{"compound": "NiSi₂", "space_group": "Fm-3m", "system": "O bound to the Si vacancy, O coordinated by 1 Si and 2 Ni", "method": "r2SCAN", "O vibrational energy ħω (lowest of three modes, frozen host lattice) [meV]": 17, "ħω_2 of O in the frozen host (ω_1 ≤ ω_2 ≤ ω_3) [meV]": 47, "highest vibrational mode energy ħω of O (host atoms fixed) [meV]": 85}